aqueous cleavage of the Ge-O bond of Ge(OH)3-OSiH3 (a cluster model of SiGe's oxide) by oxalic acid, 3 additional explicit water molecules, 1 M etchant, associative mechanism by ωB97M-V/C-PCM//B3LYP-D4 (remark: this method missed its lab check) => activation free energy at 25 °C (largest rise from the reactants or any earlier minimum) 61.0 kJ/mol, common logarithm of the transition-state theory (TST) rate per bond per second in 1 molar etchant at 25 °C 2.1